Simulation summary

Task: estimate the r2SCAN+rVV10 with HSE06 band edges result for the Gd_Cd defect in AgCuCdSnSe₄ in I-4 (in the growth regime where the defect forms most readily).
Answer: formation energy with Fermi level in mid gap 1.23 eV

Q: What does r2SCAN+SOC give for C₅H₉Br₄FeN₂ in P2₁?
A: The orbital moments (spins along [1 0 −0.59], Fe) is 0.065 μB and the orbital moments (spins along [0.55 0 1], Fe) is 0.061 μB.